Simulation summary

Q: What does HSE give for an O dopant on a N site next to a C dopant on a B site (ON–CB) in zinc-blende boron nitride (charge +1, spin 1/2, about C3v symmetry, nucleus: B with 4 N at 1.54 to 1.58 Å, 2.33 Å from the atom with the most spin, mean of 3 alike)?
A: The quadrupole coupling eQVzz/h of ¹¹B is 0.53 MHz, the field-gradient asymmetry η is 0.40, the net spin on the atom (in its Voronoi cell) is 0.025 electrons, the net s spin on the atom (in its PAW sphere) is 0.005 electrons and the net p spin on the atom (in its PAW sphere) is 0.012 electrons.